Simulation summary

formula, system, functional, remark, smallest-magnitude principal value of the ²⁹Si hyperfine tensor [MHz], median-magnitude eigenvalue of A(²⁹Si) [MHz], largest-magnitude principal component of A(²⁹Si) [MHz]
diamond cubic Si, "C-Zn pair (C_Si–Zn_Si), charge 0, spin 1, about C3v symmetry, nucleus: Si with 4 Si at 2.36 Å, 5.95 Å from the atom with the most spin, mean of 6 alike", HSE06, the isotropic part lacks core polarization, -1.06, -1.22, -4.52